PW91 run on ordered Zr₀.₂Ti₀.₈N(001) [I4/m], film thickness 6.4 Å (remark: doubtful) finished: electronic DOS in a window of about ±0.2 eV centered on the Fermi energy = 0.438 states/eV per atom
vdW-DF-C09 run on NiAu(001) [C2/m], film thickness 17.1 Å finished: electronic DOS in a window of about ±0.2 eV centered on the Fermi energy = 1.277 states/eV per atom, spin polarization ratio near the Fermi energy = -61.74 %, highest spin magnetic moment among all atomic sites = 0.524 Bohr magnetons
revPBE run on CsCl-type LiAg(110), film thickness 6.7 Å (remark: doubtful) finished: electronic DOS in a window of about ±0.2 eV centered on the Fermi energy = 0.302 states/eV per atom
PBEsol run on TaMoN₂(101̄0) [P3̄m1], film thickness 7.5 Å finished: electronic DOS in a window of about ±0.2 eV centered on the Fermi energy = 0.399 states/eV per atom
r2SCAN+rVV10 run on AuGaAl, (110) film, t ≈ 11 Å, outermost Al atoms replaced with Mg finished: electronic DOS in a window of about ±0.2 eV centered on the Fermi energy = 0.363 states/eV per atom
revPBE run on FeNiB₂(010) [Pmn2₁], film thickness 10.2 Å (remark: doubtful) finished: electronic DOS in a window of about ±0.2 eV centered on the Fermi energy = 0.633 states/eV per atom
rev-vdW-DF2 run on fcc Cu finished: electronic DOS in a window of about ±0.2 eV centered on the Fermi energy = 0.290 states/eV per atom, average electron speed at the Fermi level = 11.19 10⁵ m/s
PBEsol run on HfZrCN [P21/m] finished: electronic DOS in a window of about ±0.2 eV centered on the Fermi energy = 0.254 states/eV per atom